crystal & symmetry & case & functional & remark & result \\
\hline
(011)-twinned MnP-type NiSi with Ni replaced by P at the twin boundary & - & GB solute coverage = 3.01 atoms nm⁻² & LAK + Landauer transport & the same calculation in r2SCAN missed its lab check on pure metals' clean boundaries; the solute changed the boundary's structure; may not be converged & specific resistance added to the clean boundary's 0.37 fΩ m²; specific resistance 2.26 fΩ m²; mean electron reflection probability 55.8 %; Landauer conductance per area 0.2471 ×10¹⁵ S/m² \\
amorphous In-Ga oxide (In:Ga = 1:1) & - & O atom (bonded to 1 In and 2 Ga; 1.78 Å from the defect) at interstitial H (charge +1; as a hydroxyl; nearest metals In at 2.6 Å, In at 2.7 Å, Ga at 2.8 Å, In at 2.8 Å and Ga at 2.9 Å) & LAK on r2SCAN geometries & such values missed their lab check; a learned potential made the glass & quadrupole coupling C_Q of ¹⁷O 3.97 MHz \\
C54 TiSi$_{2}$ & Fddd, orthorhombic & Zr$_\text{Ti}$ & RPBE & not checked against measurements & relaxation volume 8.0 Å³; slope of the formation energy with tensile biaxial strain in the (001) plane -107 meV/%; slope of the formation energy with tensile strain under uniaxial stress along [100] -53 meV/% \\
monoclinic HfO2 & P21/c & P on O's site, on the O site with 4 Hf neighbours at a mean 2.20 Å, net spin 1 μB at charge +4 and 0 μB at charge +3 & DD-r2SCAN & it has rearranged away from the named sites; one charge is never the lowest (negative U) & transition level above valence band (+4/+3) 2.19 eV; transition level below conduction band (+4/+3) 4.39 eV \\
Si(110):H with one Si–H bond per top-layer atom & - & reaction Si-H* + PH2(tBu) → Si-PH(tBu)* + H2 (PH2(tBu) = (tert-butyl)phosphine), 1.25 nm² supercell, gas pressure 10 Pa & transition-state theory on rev-vdW-DF2//r2SCAN+rVV10 & this method missed its lab check on sticking probabilities; with estimated vibrations & Arrhenius activation energy of the reaction from the adsorbed state (250 °C) 1.78 eV; log10 of the rate constant of the reaction from the adsorbed state in s⁻¹ (250 °C) -5.2; log10 of the reverse rate constant in s⁻¹ (250 °C) -4.5; log10 of the reaction probability per collision (250 °C) -19.1 \\
c-BP & - & Co$_\text{B}$, net charge +1, 1 unpaired e⁻, 1E20 defects/cc, free-carrier scattering omitted & HSE06 (partly with r2SCAN force constants) + T-matrix and Boltzmann transport & the same calculation in r2SCAN missed its lab check on dopants that give free carriers; leaves out scattering by the defect's spin or reorientation; rough, as its spin state depends on the k-points & lattice thermal conductivity at 300 K (free paths limited by boundaries to 20 nm) 24.3 W/(m K); lattice thermal conductivity at 300 K (free paths limited by boundaries to 100 nm) 46.9 W/(m K); lattice thermal conductivity at 300 K (free paths limited by boundaries to 1000 nm) 65.6 W/(m K) \\
gas-phase reaction SiF3(NMe2) → SiF3 + NMe2 & - & - & CCSD(T)//PBE0-D3(BJ) & not checked against measurements & bond dissociation enthalpy at 298 K 447.0 kJ/mol \\
gas-phase dissociative ionization e⁻ + BH(NMe3) → B(NMe3)⁺ + H + 2 e⁻ & - & - & B2GP-PLYP-D3(BJ)//ωB97X-D3(BJ) & not checked against measurements; a ground state's spin is unsure & thermochemical threshold energy at 0 K 8.72 eV \\
β-Si3N4(0001) with 6.0 OH and 6.0 NH per nm², carrying the product of Ru(dmbd)(CO)3 → Ru(dmbd)(CO)2* + CO & - & reaction Ru(dmbd)(CO)2* + H2 → Ru(dmbd)(CO)2(H2) (which leaves the surface), lateral cell area: 1.50 nm² & r2SCAN+rVV10 & not checked against measurements; the saddle may be that of another motion; the slab has a lower form & activation barrier (from the adsorbed state) 0.47 eV; transition-state energy (relative to the separated reactants) 0.40 eV \\
Cd-doped polar orthorhombic HfO$_{2}$ (Pca2₁) with Cd on 9.38% of cation sites and charge-compensating vacancies on 4.69% of O sites & - & fully relaxed (zero stress), one Hf$_{29}$Cd$_{3}$O$_{61}$ SQS realization, single ferroelectric domain, Voigt axes 1 ∥ long lattice vector and 3 ∥ P counted from fluorite & PBEsol & not checked against measurements & piezoelectric constant e33 -1.00 C/m²; piezoelectric constant e31 -0.55 C/m²; piezoelectric constant e32 -1.14 C/m²; piezoelectric constant e15 0.23 C/m²; piezoelectric constant e24 0.61 C/m² \\
breaking of the In-Sb bond in a cluster model of InSb, InCl$_{2}$(H$_{2}$O)-SbH$_{2}$, on reaction with H$_{3}$PO$_{4}$ in the aqueous phase & - & microsolvated by 3 extra waters, 1 mol/L etchant, metal binds the entering ligand first & ωB97M-V/SMD//B3LYP-D4 & this method missed its lab check; the metal has fewer neighbors than in many solids, so may react far more easily than its film; the metal may hold too few waters; ωB97M-V's barriers on metals are below measured ones & gas-phase electronic part of the Gibbs energy barrier at 25 °C 134.4 kJ/mol; continuum solvation part of the Gibbs energy barrier at 25 °C -32.7 kJ/mol; zero-point part of the Gibbs energy barrier at 25 °C -5.9 kJ/mol; thermal enthalpy part of the Gibbs energy barrier at 25 °C -2.9 kJ/mol; entropic (-TΔS) part of the Gibbs energy barrier at 25 °C 7.1 kJ/mol \\
a shorted capacitor of wurtzite Al0.67Sc0.33N (0001) between Zr-ended ZrB2(0001) electrodes & - & 8 cation planes thick, ordered alloy with zigzag chains of the rarer cation, AlB2-type ZrB2 strained to fit the film, abrupt single-domain model, at the interface that the polarization points away from & r2SCAN+rVV10 & not checked against measurements & areal density of contacts from the film's N to the electrode's Zr 32.6 per nm²; shortest length of contacts from the film's N to the electrode's Zr 2.41 Å; mean length of contacts from the film's N to the electrode's Zr 2.54 Å; areal density of contacts from the film's Al to the electrode's Zr 21.7 per nm²; shortest length of contacts from the film's Al to the electrode's Zr 2.97 Å; mean length of contacts from the film's Al to the electrode's Zr 3.00 Å \\
Ca-doped polar orthorhombic HfO$_{2}$ (Pca2₁) with Ca on 9.38% of cation sites and charge-compensating vacancies on 4.69% of O sites & - & zero stress, one Hf$_{29}$Ca$_{3}$O$_{61}$ special quasirandom structure (SQS) & r2SCAN+rVV10 & the polar phase is strongly distorted; a more distorted form of the stress-free polar phase is lower; linear only in small fields & mean static permittivity (at fixed strain) 24.8; static permittivity along the long axis a (at fixed strain) 20.4; static permittivity along b (at fixed strain) 23.0; static permittivity along the polar axis c (at fixed strain) 31.0 \\
Mo$_{3}$Si & Pm$\bar{3}$n, cubic & (110)-oriented surface, outer planes as cut: Mo2/Si2/Mo2/Mo2 at depths of 0.0/0.9/1.7/2.6 Å & optB88-vdW//rev-vdW-DF2 & not checked against measurements & work function 4.18 eV \\
bare α-Al2O3(0001) & - & surface Al atom (bonded to 3 O, and to C and Al of the adsorbate; 0.4 Å above the adsorbate-free surface's top heavy atom) beside intact adsorbed AlEt3, coverage 0.73 per nm² & HSE06 ΔSCF on r2SCAN+rVV10 geometries & its lab check passed, but had no case like this; at best metastable, as a reacted form is lower & core-level Al 2p3/2 binding-energy shift (relative to the substrate's own line) -0.56 eV \\
a random hcp Ru0.75Re0.25 alloy & - & - & r2SCAN & - & mean Bader charge of Re 0.25 e; mean Bader charge of Ru -0.08 e \\
an isolated pair of neutral Rb and Hf atoms & - & lowest electronic state found, the interaction energy over the bare nuclei's repulsion & scalar-relativistic r2SCAN & not checked against measurements; lacks spin-orbit coupling, which matters here & screening function (3 Å apart) -1.89e-05 \\
amorphous solid Cu$_{80}$P$_{20}$ & - & melt-quench model, fixed atomic positions & PBEsol + Kubo-Greenwood & the same calculation in r2SCAN missed its lab check on glasses; a learned potential made the glass & residual resistivity 141 μΩ cm \\
clean W(110) & - & reaction Mo(cht)(CO)3 → C10H7MoO3* + H* (by C-H scission; Mo(cht)(CO)3 = tricarbonyl(cycloheptatriene)molybdenum) at a full inhibitor layer of acetylacetone (enol) (bound by Hacac → C5H7O2* + ½ H2; 2.7 per nm²), 1.48 nm² supercell, gas pressure 10 Pa & transition-state theory on r2SCAN+rVV10 & not checked against measurements; a product has no bond to the surface, and might desorb; with estimated vibrations & log10 of the net rate per site in s⁻¹, ignoring competing reactions (150 °C) -28.5; log10 of the net rate per site in s⁻¹, ignoring competing reactions (250 °C) -23.9; log10 of the net rate per site in s⁻¹, ignoring competing reactions (350 °C) -20.8 \\
AlMe3 adsorbed on bare rutile SnO2(110) & - & molecularly adsorbed at 0.78 per nm² & r2SCAN+rVV10 & the gap nearly closes, so it's sensitive to the cell and method; at best metastable, as a reacted form is lower in r2SCAN+rVV10 & net Bader charge on the adsorbate 0.24 e; vacuum level shift on adsorption -0.06 eV \\
As2Se3 & C2/m & interstitial Na & r2SCAN+rVV10 with HSE06 band edges & a lower state may be missing; this method missed its lab check & highest stable charge 1 e; lowest stable charge 0.00 e \\
gas-phase dissociative ionization e⁻ + MoEtCl4 → MoEtCl3⁺ (rearranged) + Cl + 2 e⁻ & - & - & r2SCAN-D4//ωB97X-D3(BJ) & not checked against measurements & thermochemical threshold energy at 0 K 10.30 eV \\
gaseous SiF2(OMe) & - & name: difluoro(methoxo)silicon & ωB97X-D3(BJ) & - & zero-point energy 1.319 eV; lowest harmonic wavenumber 40 cm-1; highest harmonic wavenumber 3160 cm-1 \\
rutile (TiO$_{2}$) & - & P$_\text{i}$, under the most favourable growth conditions for the dopant, Δμ_P = 0 eV relative to the elemental phase & r2SCAN with HSE06 band edges + a polaron self-interaction correction & a lower state may be missing; not checked against measurements & formation energy with Fermi level at valence band top (charge +4) -10.20 eV \\